DFT results

formula; space group; system; method; remark; A_iso(¹⁷⁷Hf) [MHz]; dipolar ¹⁷⁷Hf hyperfine coupling constant T (A∥ = a_iso + 2T) [MHz]
o-hafnia; Pca2_1, No. 29; substitutional La impurity at the Hf site (La_Hf), charge +1, spin 1, about C1 symmetry, nucleus: Hf with 7 O at 2.02 to 2.30 Å, 5.13 Å from the atom with the most spin, mean of 2 alike; DD-PBE0 on HSE06 geometries; "a lower, rearranged state exists; the defect's images may have set the spin's place; the electron may be partly the host's own; the isotropic part lacks core polarization"; -12.0; -0.48